Calculated properties

Crystal & Space group & Theory & net magnetization [μB per atom] \\
\hline
Sr12Co10O27 & P1 & r2SCAN+U & 0.00 \\
monoclinic Ba5Ru2O11 & No. 15 & r²SCAN & 0.00 \\
monoclinic NiNa2KO2 & No. 14 & r²SCAN & 0.00 \\
triclinic CdMn2P4O14 & No. 2 & r2SCAN+U & 0.00 \\
BaCuB2O5 & C2 & r²SCAN & 0.11 \\
cubic PdYBa2O6 & No. 225 & r²SCAN & 0.10 \\
tetragonal MgCuRb2F6 & No. 123 & r²SCAN & 0.10 \\
ScZr2Co & Pnma & r²SCAN & 0.00 \\
monoclinic AmK4O4 & No. 12 & r²SCAN & 0.56 \\
tetragonal Al3PdMn2 & No. 123 & r²SCAN & 0.00 \\
monoclinic Be2Ce3Si4 & No. 12 & r²SCAN & 0.00 \\
trigonal U2SrS6 & No. 162 & r2SCAN+rVV10 & 0.00 \\
monoclinic VU2K3Te6 & No. 12 & r2SCAN+rVV10 & 0.67 \\
monoclinic UY2Rb3S6 & No. 12 & r2SCAN+rVV10 & 0.25 \\
tetragonal ScSrSi & No. 129 & r²SCAN & 0.00 \\
orthorhombic SnTi2Hf & No. 63 & r²SCAN & 0.00 \\
tetragonal PdCu2K3F9 & No. 123 & r²SCAN & 0.00 \\
La4Ti5Si4O22 & C2/m & r2SCAN+U & 0.06 \\
PuBrF & P4/nmm & r2SCAN+U & 0.00 \\
rhombohedral Ru4V3Ta & No. 166 & r²SCAN & 0.40 \\
tetragonal ordered Fe5Ga0.5Al2.5 & No. 97 & r²SCAN & 1.49 \\
Na2MnSnS4 & C2 & r2SCAN+rVV10 & 0.00 \\
orthorhombic TiFe2Ba3O8 & No. 40 & r2SCAN+U & 0.00 \\
monoclinic IrBa3LiO6 & No. 15 & r²SCAN & 0.00 \\
hexagonal GaCo3Ta2 & No. 194 & r²SCAN & 1.04 \\
monoclinic Na2AmCO7P & No. 11 & r²SCAN & 0.50 \\
CoNi5As & P4/mmm & r²SCAN & 0.00 \\
La3YBi2 & P-4m2 & r2SCAN+rVV10 & 0.05 \\
rhombohedral Cr3Mn3Se8 & No. 166 & r²SCAN & 1.64 \\
orthorhombic CuAgF3 & No. 55 & r2SCAN+U & 0.00 \\
Fe3Ru & Pmmn & r²SCAN & 0.00 \\
monoclinic FeLaGeSi & No. 11 & r²SCAN & 0.00 \\